r²SCAN predicts that the (11-20) surface of HfZrC2 [P-6m2] (6.7 Å film) has a work function of 3.6 eV.